We ran r²SCAN+rVV10 on a surface Ni atom (bonded to 6 Al and 3 Ni, and to S of the adsorbate; 0.2 Å below the adsorbate-free surface's top heavy atom) beside reacted SOCl2 (split into OS (on Al and Ni) and 2 × Cl (on Al and Ni)) on clean NiAl(110) slab (adsorbate coverage of 1.08 per nm²) (remark: other products may be lower) and found that its distance from Ni to its nearest bonded Al neighbour is 2.36 angstrom, its longest Ni-Al bond distance is 2.75 angstrom, its length of the shortest nickel–nickel bond is 2.67 angstrom, its d_max(Ni–Ni) is 2.86 angstrom and its d(Ni–S_ads) is 2.17 angstrom.